ZrTa3C3Si (space group R3m)
functional: MACE-MPA-0 (machine-learned potential)
lowest Γ-point phonon frequency excluding acoustic modes (imaginary reported as negative): 62.38 cm^-1

tetragonal Ni9Fe2Si (space group P4/mmm, #123)
functional: MACE-MPA-0 (machine-learned potential)
lowest Γ-point phonon frequency excluding acoustic modes (imaginary reported as negative): 108.4 cm^-1

cubic GaNiW4S8 (space group F-43m, #216)
functional: MACE-MPA-0 (machine-learned potential)
lowest Γ-point phonon frequency excluding acoustic modes (imaginary reported as negative): 94.83 cm^-1

BaSrLi2P2 (space group P-3m1)
functional: LDA
lowest Γ-point phonon frequency excluding acoustic modes (imaginary reported as negative): 79.25 cm^-1

tetragonal hafnium titanate (HfTiO4) (space group P-421m, #113), -0.8% (001) biaxial strain
functional: PBEsol
lowest Γ-point phonon frequency excluding acoustic modes (imaginary reported as negative): 80.55 cm^-1
orientationally averaged electronic relative permittivity εr,∞: 6.180
directionally averaged long-wavelength refractive index: 2.486
signed birefringence (nε − nω): 0.132
measured: HfTiO4 (orthorhombic, Pbcn): refractive index 2.08 (film, at 550 nm, as deposited, XPS Hf:Ti 0.48:0.52)

monoclinic C3H6NSb (space group C2/c, #15), external pressure of 2 GPa
functional: MACE-MPA-0+D3(BJ) (machine-learned potential)
remark: doubtful: it relaxed to a cell whose proportions differ from the given one's by over 8%
lowest Γ-point phonon frequency excluding acoustic modes (imaginary reported as negative): 33.37 cm^-1

monoclinic Ge3Si (space group P21/m, #11), +2% biaxial strain parallel to (001), zero out-of-plane strain
functional: CHGNet 0.3.0 (machine-learned potential)
lowest Γ-point phonon frequency excluding acoustic modes (imaginary reported as negative): 31.64 cm^-1

NiSnPd3Al (space group P-6m2)
functional: PET-OMat-S (machine-learned potential)
lowest Γ-point phonon frequency excluding acoustic modes (imaginary reported as negative): -36.25 cm^-1

Ni2AgIn2 (space group P3m1)
functional: HSE06
lowest Γ-point phonon frequency excluding acoustic modes (imaginary reported as negative): 95.99 cm^-1

tetragonal CdBeGe2As4 (space group I-42m, #121)
functional: PET-MAD-S 1.6 (machine-learned potential)
lowest Γ-point phonon frequency excluding acoustic modes (imaginary reported as negative): 66.69 cm^-1

trigonal CdZnAg2La2 (space group P-3m1, #164)
functional: PBEsol
lowest Γ-point phonon frequency excluding acoustic modes (imaginary reported as negative): 41.82 cm^-1

cubic AuRh3 (space group Pm-3m, #221)
functional: PBEsol
lowest Γ-point phonon frequency excluding acoustic modes (imaginary reported as negative): 140.7 cm^-1

Ti2V3Fe (space group R-3m)
functional: SevenNet-0 (machine-learned potential)
lowest Γ-point phonon frequency excluding acoustic modes (imaginary reported as negative): 75.28 cm^-1

antiperovskite La3InN (space group Pm-3m), +1.5% biaxial strain in the (001) plane
functional: AM05
lowest Γ-point phonon frequency excluding acoustic modes (imaginary reported as negative): 82.18 cm^-1

tetragonal Cs2SCl2Br4 (space group I4/mmm, #139)
functional: PET-OMat-S+D3(BJ) (machine-learned potential)
lowest Γ-point phonon frequency excluding acoustic modes (imaginary reported as negative): 39.05 cm^-1

orthorhombic ScSiGe (space group Cmcm, #63)
functional: PBEsol
lowest Γ-point phonon frequency excluding acoustic modes (imaginary reported as negative): 44.00 cm^-1